Computed values

Q: What does r²SCAN ΔSCF on r²SCAN+rVV10 geometries give for a Zn atom (in C2H5Zn; bonded to C, and to 2 O of the surface) of the adsorbed product of the step O-H* + ZnEt2 → O-ZnEt* + C2H6 on hydroxylated wurtzite ZnO(10-10) slab with surface densities of 3.0 terminal OH, 3.0 bridging OH and 3.0 H2O per nm² (surface concentration Γ = 0.75 nm⁻²) (remark: its lab check passed, but had no case like this; its calibration, in a metal, may not carry over; the product may have lower forms)?
A: The core-level Zn 2p3/2 binding energy (from the vacuum level of the adsorbate-free surface, calibrated to one measured line) is 1026.69 eV.